CGe2Si3 in I-4m2, no. 119, (100) surface plane, 3.6 Å film / DFT (LDA) / surface formation energy 1.0 J m-2
B4Rb4S7Se5 in P1, no. 1 / PET-MAD-S 1.6+D3(BJ) (machine-learned potential) / Voigt–Reuss–Hill shear modulus 10.20 GPa / VRH Young's modulus 26.50 GPa / frequency of the highest optical mode at Γ in the computed cell 727.2 cm⁻¹ / mixing enthalpy with respect to P21/c RbBSe3 and P21/c RbBS3 -10.07 meV/atom / Poisson's ratio (Voigt–Reuss–Hill average) 0.299 / longitudinal sound velocity v_l (polycrystalline) 3.193 km/s
vacancy-ordered double perovskite Br6Rb2Sn / DFT-r2SCAN / lattice parameter a 10.75 Å / mass per unit volume 4.110 g/cm3 / mean nearest-neighbour distance 2.884 Å / minimum distance between any two atoms 2.622 Å [experiment: a = 10.6 Å (J1_1 (K2PtCl6 type), diffraction)]
AlH6La in R-3m, no. 166, (11-20) surface plane, 6.4 Å film / HSE06@PBE / computed smallest direct gap 3.882 eV
KTiSe2 in R3m, (11-20) surface, 7.5 Å film / DFT (LDA) / density of states within about 0.2 eV of the Fermi energy 0.445 states/eV per atom / spin polarization ratio near the Fermi energy 18.53 % / maximum site-projected spin moment 1.220 μB
Mo3TaTi2 in Cmmm, no. 65 / DFT-PBEsol (remark: without LO-TO splitting) / highest optical phonon frequency at Γ 245 cm⁻¹
SrPbTi2O6 in I4mm, Ga substituting for Pb, 1 in 4 / DFT-PBE / total spin moment per cell 0.999 μB
W2MoS3O6 in Cmmm / DFT-PBEsol / formation energy from the elements -1.2 eV atom⁻¹
RhCo, (001) film, about 8 Å thick ({10-11} on the underlying hexagonal axes) / DFT-PBEsol / density of states within about 0.2 eV of the Fermi energy 1.454 states/eV per atom / spin polarization ratio near the Fermi energy -32.41 % / maximum site-projected spin moment 1.920 μB
CaAl2Si2 in P-3m1, (11-20) surface, 8.3 Å film / DFT-PBE / valence band maximum below the vacuum level 3.6 eV
Cu5Ni2 in C2/m, no. 12, (100) surface plane, 4.1 Å film / DFT-PBE (remark: doubtful: it includes the strain energy of another functional's geometry) / surface formation energy 2.2 J m-2
Li2ZrN2 in P-3m1, (10-11) surface, 10.0 Å film / DFT-r2SCAN / valence band maximum below the vacuum level 3.6 eV
AsIn, thin film exposing the (110) face, about 9 Å thick, with Sb for the outermost As / HSE06@PBE (remark: doubtful: the k-mesh, or the interpolation on it, may be too coarse) / E_vac − E_CBM 3.7 eV
InGaAl2N4 in P-42m, neutral N interstitial, 32-atom cell / DFT-r2SCAN / computed largest E_g near the Fermi energy 1.330 eV / computed E_gap (HOMO-LUMO) 1.330 eV
C2/c FeO3Si clinopyroxene, (001) surface plane, 9.9 Å film / DFT-PBE / valence band maximum below the vacuum level 4.9 eV
AuCu3-type Pd3Sc / DFT-PBE (remark: doubtful) / density of states within about 0.4 eV of the Fermi energy 0.535 states/eV per atom